Computed values

formula; space group; system; functional; remark; result
Si-site Mo at the coincidence heterointerface of CoSi2(111) (Si termination) with TaN(0001) (WC prototype, Ta termination); -; A = 0.86 nm² per solute, coincidence lattice of 7:12 surface meshes, azimuthal rotation 10.9°, TaN strained by -2.2% and -2.2%; RPBE; "not checked against measurements; an idealized interface, with no sites tried inside the TaN; may depend strongly on the coverage; the solute relaxes over 1 Å off that site"; minimum segregation energy over all sites, relative to a substitutional site in bulk CoSi2 (negative if bound) -0.58 eV
β-Si3N4 (10-10) surface without adsorbates; -; "surface N atom (bonded to 3 Si; 2.0 Å below the adsorbate-free surface's top heavy atom) beside reacted aniline (split into C6H6N (on Si) and H (on N)), adsorbed at a surface density of 0.76 × 10¹⁴ per cm²"; r2SCAN on r2SCAN+rVV10 geometries; other products may be lower; "Q_Bader of N (ground state) -2.32 e; Bader atomic charge q(N) in the core-hole final state, hole charge counted -1.74 e"
an extra Ag atom in amorphous Ta2O5; -; charge -1, Fermi level at mid-gap, mean over cells' lowest sites; r2SCAN+rVV10 on r2SCAN geometries; "not checked against measurements; a learned potential made the glass; the glass settled further in some cells; charge or spin leaves the guest in some cells"; "solution energy with respect to elemental bulk Ag 3.33 eV; insertion energy relative to an isolated Ag atom 0.16 eV"
rhombohedral perovskite lanthanum aluminium oxide; -; interstitial bromine atom, most stable configuration on the diffusion path; r2SCAN meta-GGA; "rough, as the host's stress is far from linear; a rival form or path lies close; depends on the cell's size; not checked against measurements"; "lowest principal value of the defect elastic dipole, q = +1, Fermi energy at the valence-band maximum (expansion positive) 32.6 eV; intermediate principal component of the defect elastic dipole in charge state +1, Fermi energy at the valence-band maximum, positive for a defect that expands the host 38.6 eV; largest principal value of the elastic dipole tensor in charge state +1 with the Fermi level at the VBM (positive for lattice expansion) 55.0 eV"
MgSiO3 in non-crystalline form; -; one Ar atom, at one cell's bottleneck, in a ring of 2 Mg, 4 Si and 6 O atoms, centred 1.75 Å from the nearest atom of the undisturbed glass, closest contact Ar to O 2.41 Å, at the transition state; r2SCAN+rVV10; a learned potential made the glass; "Bader atomic charge Q(Ar) -0.04 e; maximum displacement d_max of any glass atom 0.66 angstrom; distortion energy of the glass matrix 1.60 eV"
θ-aluminum(III) oxide; C2/m; pair made of a fluorine atom occupying an oxygen lattice site and a magnesium atom occupying an aluminum lattice site, charge -1, spin 1/2, on the O site with 3 Al at a mean 1.83 Å and the Al site with 6 O at a mean 1.93 Å, about C1 symmetry, nucleus: Al with 3 O at 1.77 to 1.80 Å and 1 F at 1.89 Å, with the most spin; r2SCAN on HSE06 geometries; "this charge is never the stable one; the isotropic part lacks core polarization"; "²⁷Al Fermi contact coupling A_iso 583 MHz; ²⁷Al dipolar hyperfine coupling b (A_∥ = a_iso + 2b) 25.9 MHz"
hexagonal La2O3; P-3m1; F on O's site next to Si on La's site, charge +1, spin 1/2, on the O site with 6 La at a mean 2.73 Å, about C1 symmetry, nucleus: La with 7 O at 2.34 to 2.79 Å, 3.85 Å from the atom with the most spin; DD-PBE0 on HSE06 geometries; "hardly checked against measurements for such a metal; this charge is never the stable one; the cell is far too small for this state; the orbital term is left out, and may be large; the isotropic part lacks core polarization"; "isotropic HFCC for lanthanum-139 24.2 MHz; b(¹³⁹La) (A∥ = a_iso + 2b) -0.37 MHz"
gaseous ZrEt4; -; name: tetraethylzirconium; G0W0@ωB97X-D3(BJ)//ωB97X-D3(BJ); not checked against measurements; "ionization energy of occupied level 1, counted from the highest, degenerate levels grouped 8.9 eV; ionization energy of occupied level 2, counted from the highest, degenerate levels grouped 12.3 eV; ionization energy of occupied level 3, counted from the highest, degenerate levels grouped 12.7 eV; ionization energy of occupied level 4, counted from the highest, degenerate levels grouped 14.2 eV; ionization energy of occupied level 5, counted from the highest, degenerate levels grouped 14.6 eV; ionization energy of occupied level 6, counted from the highest, degenerate levels grouped 15.0 eV"
CO adsorbed on α-cristobalite SiO2(101) with 4.9 Si-H per nm²; -; coverage 0.61 per nm², intact; RPBE-D3//r2SCAN+rVV10; not checked against measurements; E_ads (negative for stable adsorption) -0.13 eV
Ru(0001), with a quarter layer of O in hcp hollows (2×2); -; Cr atom (bonded to 6 C, and to 3 Ru of the surface) of intact adsorbed Cr(CO)6, coverage 0.99 per nm²; r2SCAN+rVV10; at best metastable, as a reacted form is lower; "Cr-C bond length (min) 1.90 angstrom; largest bonded Cr–C distance 1.97 angstrom; bond length between adsorbate Cr and surface Ru 2.73 angstrom; z coordinate relative to the highest non-hydrogen atom of the slab without adsorbate 1.3 angstrom"
transition state for the gas-phase ligand-exchange reaction NbBr5 + BCl3 → NbBr4Cl + BBrCl2; -; step 1 of 2 on the singlet surface; ωB97X-D3(BJ); -; "boron–bromine distance for the bond that the reaction forms 2.49 angstrom; bond order (Mayer) of the B–Br bond formed on going from reactants to products 0.36"
MgO; Fm-3m; N on O's site next to Ti on Mg's site, charge +1, atom: N with 1 Ti at 1.82 Å and 5 Mg at 2.15 to 2.23 Å, part of the defect; HSE06 ΔSCF on r2SCAN geometries; such values missed their lab check; N 1s core-level shift with respect to N_O in the -1 charge state 2.72 eV
wurtzite AlN; P63mc; Au on Al's site, charge +1, spin 3/2, about C3v symmetry, nucleus: Al with 4 N at 1.87 to 1.91 Å, 3.15 Å from the atom with the most spin, mean of 3 alike; DD-PBE0 on HSE06 geometries; the isotropic part lacks core polarization; "²⁷Al Fermi contact coupling A_iso -3.17 MHz; ²⁷Al dipolar hyperfine coupling b (A_∥ = a_iso + 2b) 0.48 MHz"
monoclinic gallium sesquioxide; -; pair made of a zinc atom occupying a gallium lattice site and a zirconium atom occupying a gallium lattice site, charge 0, on the Ga site with 6 O at 1.94 to 2.07 Å, atom: Zn with 6 O at 1.99 to 2.29 Å, part of the defect; r2SCAN ΔSCF; such values missed their lab check, which had only other elements; "Zn 2p core-level shift with respect to Zn_Ga in the -1 charge state 0.58 eV; initial-state contribution to the Zn 2p core-level shift relative to substitutional Zn on the Ga site in charge state -1 0.62 eV; Zn 2p XPS shift due to final-state effects (referenced to zinc substituting for gallium in the -1 charge state) -0.04 eV"
bare Pt(111); -; ordered monolayer of the phosphonic acid C12H27O3P (R-PO(OH)2 → RPO3H* + ½ H2, R = dodecyl), 4.28 molecules per nm², 2 per cell; r2SCAN+rVV10 on rev-vdW-DF2 geometries; not checked against measurements; "monolayer formation energy per molecule from the uncoated substrate and the vapor (negative values favorable) -1.93 eV; substrate workfunction (WF) before SAM deposition 5.84 eV"
C; Fd-3m; W on C's site, charge +1, spin 1/2, about D2d symmetry, nucleus: C with 4 C at 1.52 to 1.55 Å, 3.94 Å from the atom with the most spin, mean of 8 alike; DD-PBE0 on HSE06 geometries; -; "A_iso(¹³C) 2.20 MHz; b(¹³C) (where A∥ = a + 2b) 0.56 MHz; atomic spin population (Voronoi partitioning) 0.003 electrons"
Ge(111), with one Cl on each top Ge atom, after adsorbing 14.4 O per nm²; -; 1.25 nm² cell; r2SCAN+rVV10; "a rebuilt layer, which a real surface needn't reach; from a provisional projection"; "avg. O-Ge ICOHP (added O bonded to 2 Ge, ≥1 of them over 0.6 Å above it) -7.45 eV; mean O–Ge bond index ICOBI for added O located more than 0.6 Å below the topmost of its 2 bonded Ge 0.76"
the reaction Ni(Cp)* + O* → Ni(cyclo[CCHCHCHCH])* + OH* on Ni(111); -; -; harmonic transition-state theory on r2SCAN+rVV10//rev-vdW-DF2; "the same calculation in rev-vdW-DF2 missed its lab check on barriers; an adsorbate's ring lies on the surface, and has nearly left its metal"; base-10 logarithm of the per-site reverse rate constant in s⁻¹ at 300 °C and unit coverages 2.9
Mo(110) (clean); -; "band of the rock of CH2 bonded to two Mo and O (mixed with the twist of CH2 bonded to two Mo and O; one mode per cell) at the reacting site after the step OMe* → H2C=O* + H* (earlier: OMe is adsorbed alone), cell area 1.1 nm²"; rev-vdW-DF2; "such values missed their lab check in r2SCAN+rVV10; the product may have lower forms"; band position (harmonic approximation) 532 cm⁻¹
hydroxylated monoclinic-phase HfO2 (-111) bearing 2.3/nm² terminal OH and 2.3/nm² bridging OH; -; ordered monolayer of the silanetriol C12H28O3Si (O-H* + R-Si(OH)3 → O-Si(OH)2R* + H2O, R = dodecyl), 4.58 molecules/nm², 2 per cell; optB88-vdW on rev-vdW-DF2 geometries; "not checked against measurements; the silanes aren't cross-linked"; monolayer formation energy per molecule from the uncoated substrate and the vapor (negative values favorable) -2.37 eV
RhCl3* → RhCl2* + Cl* on Rh(111) already carrying 23.8 × 10¹⁴ B adatoms/cm²; -; surface cell area 1.01 nm²; harmonic transition-state theory on optB88-vdW//rev-vdW-DF2; "the same calculation in rev-vdW-DF2 missed its lab check on clean surfaces' barriers; the layer has a lower arrangement that the search missed; the saddle has no imaginary mode on a rigid slab; the surface itself rearranges; counts from the reactant's rearranged layer; the saddle is mainly another motion than the bond's breaking; may be too fast, as any rise to the separated fragments isn't counted"; log10 of the reaction probability per incident gas molecule at 300 °C 0.0
gas-phase conversion of Ti(NH2)2I2 to Ti(NH2)3I via protonolysis by NH3 with release of HI; -; -; ωB97M-V//ωB97X-D3(BJ); -; "Eckart tunneling correction factor for the highest transition state at 100 °C 1; Eckart tunneling correction factor for the highest transition state at 200 °C 1; Eckart tunneling correction factor for the highest transition state at 300 °C 1; Eckart tunneling correction factor for the highest transition state at 400 °C 1"
TS3 structure on the aqueous-phase pathway for Si–Ge scission of SiF3-Ge(GeH3)3 (a molecular model of SiGe) by the HF2⁻ anion; -; "3 further explicit waters, etchant at 1 mol/L, associative path; at this point: Si-Ge breaks"; ωB97M-V/SMD//B3LYP-D4; the vibrations don't confirm a saddle; "Si-Ge Wiberg bond order (bond to the leaving group) 0.07; partial charge on the central Si from IAO population analysis 2.07 e; IAO atomic charge on the departing Ge atom -0.42 e"
chlorine loss from adsorbed SiCl4 (SiCl4* → SiCl3* + Cl*) on the Si-terminated C54-TiSi2(111) slab carrying 1.7 preadsorbed C6H6/nm²; -; surface cell area 1.82 nm²; optB88-vdW//rev-vdW-DF2; the same calculation in rev-vdW-DF2 missed its lab check on clean surfaces' barriers; "barrier height from the adsorbed reactant to the transition state 0.57 eV; transition-state energy relative to the gas-phase reactant -0.12 eV"
bare W(110); -; ordered monolayer of the carboxylic acid C7HF5O2 (R-COOH → RCOO* + ½ H2, R = pentafluorophenyl), 3.54 molecules per nm², 2 per cell; rev-vdW-DF2; "this kind of calculation missed its lab check; a carboxylate has bent over, and binds through its carbon too"; adlayer thickness from the outermost atom of the uncoated surface to that of the adsorbates, disregarding hydrogen 7.7 angstrom
interstitial O near the interface of amorphous HfO2 on amorphous In3GaZn2O8; -; 4.3 Å into the amorphous In3GaZn2O8 from interface 2, bonded to 2 In + 2 Zn at charge +2, bonded to 3 In + 1 Zn at charge -2; HISS; "one site in one model; includes a wider rearrangement of the stack; not converged with the cell's size; the same calculation in HSE06 missed its lab check"; U_eff (q = -1) -0.99 eV
4H-carborundum; P63mc; pair made of a sulfur atom occupying a carbon lattice site and an interstitial nitrogen atom, C(h) site, total magnetization 1 μ_B (q = 0) and 0 μ_B (q = -1), metastable structure at q = -1; r2SCAN meta-GGA; "one charge is never the lowest (negative U); one charge would lose its carrier to a band; such values missed their lab check"; "E_rel (q = 0, from the q = -1 geometry) 0.30 eV; electron–phonon coupling strength (Huang–Rhys factor) in charge state 0, from the geometry of charge state -1 5.2; 1D effective phonon energy ħΩ, charge 0, 0/-1 CCD 47 meV; E_rel (q = -1, from the q = 0 geometry) 0.19 eV; electron–phonon coupling strength (Huang–Rhys factor) in charge state -1, from the geometry of charge state 0 3.2; 1D effective phonon energy ħΩ, charge -1, 0/-1 CCD 40 meV"
Ir(111) (clean surface); -; "C atom (in C2H5Ga; bonded to 2 H, C and Ga) of reacted GaEt3 (split into C2H5Ga (on Ir) and 2 × C2H5 (on Ir)), adsorbed at a surface density of 0.98 × 10¹⁴ per cm²"; r2SCAN+rVV10; other products may be lower; "interatomic distance between bonded C and H atoms 1.09 angstrom; C–C bond length 1.53 angstrom; interatomic distance between bonded C and Ga atoms 1.96 angstrom; z coordinate relative to the highest non-hydrogen atom of the slab without adsorbate 3.9 angstrom"
amorphous Ga-Zn mixed oxide with a molar Ga-to-Zn ratio of 2:1; -; "Ga atom (bonded to 4 O; 3.61 Å from the defect) at an O vacancy holding one H (charge -1; as H on metal; the missing O was bonded to 2 Ga and 2 Zn; nearest metals Ga at 1.8 Å, Zn at 2.1 Å, Zn at 2.1 Å, Ga at 2.4 Å and Ga at 3.3 Å)"; r2SCAN meta-GGA; "not checked against measurements; a learned potential made the glass; metals trap two of the electrons; includes a lasting rearrangement of the glass; without the cell's charged background, about 0.2 eV higher per unit of positive charge; with the core hole its sign may differ"; "initial-state ΔBE(Ga 1s) vs. the Ga mean in the defect-free film 0.07 eV; initial-state Ga 1s core-level binding energy shift relative to the same atom in the defect-free structure -0.06 eV"
Co(acac)2 + Cl → Co(CH3C(O)CHC(CH2)O)(acac) + HCl in the gas phase; -; acac: acetylacetonate; transition-state theory with Eckart tunneling on r2SCAN-D4//ωB97X-D3(BJ); not checked against measurements; "log10 k at 100 °C (high-pressure limit, k in cm³ molecule⁻¹ s⁻¹) -9.4; log10 k at 200 °C (high-pressure limit, k in cm³ molecule⁻¹ s⁻¹) -9.4; log10 k at 300 °C (high-pressure limit, k in cm³ molecule⁻¹ s⁻¹) -9.3; log10 k at 400 °C (high-pressure limit, k in cm³ molecule⁻¹ s⁻¹) -9.3"
(110) surface of silicon with every outermost atom terminated by a single hydrogen atom; -; etch step (*Si)(*SiH)2Si• + Cl2(g) → (*Si)(*SiH)2SiCl + Cl(g) (the dangling bond taking Cl from Cl2), 1.25 nm² surface cell; r2SCAN+rVV10; "other bonds change too; without the halogen atom's spin-orbit coupling"; ZPE correction to the reaction energy (separated reactants → separated products) 0.01 eV
Si vacancy near the interface of HfO2/SiO2 on Si0.75Ge0.25(001) pseudomorphically strained to Si; -; site 1.7 Å inside Si0.75Ge0.25 from interface 1, where the upper (001) face of Si0.75Ge0.25 meets SiO2, with 1 Ge and 3 Si nearest neighbours; r2SCAN meta-GGA; "one site in one model; shallow levels aren't counted; a nearby site is lower; a lower state of another sort isn't counted; includes a wider rearrangement of the stack"; "most stable defect charge state with the Fermi energy at the valence-band maximum of Si0.75Ge0.25 0.00 e; q (E_F at Si0.75Ge0.25 CBM) -1 e"